Calculated properties

Crystal & Symmetry & Case & Method & ⟨ε$_⊥$⟩ [%] \\
\hline
w-aluminum nitride & - & -3% uniaxial strain along [1-100] & DFT (PBEsol) & 0.792 \\
La$_2$O$_2$Se (lanthanum oxyselenide) & No. 164 & +1.5% uniaxial strain along [0001] & DFT (PBEsol) & -0.423 \\
wurtzite zinc sulphide & No. 186 & +0.5% uniaxial strain along [0001] & DFT (PBEsol) & -0.120 \\
ScInN2 & R3m & +2.25% uniaxial strain along [11-20] & DFT (PBEsol) & -0.808 \\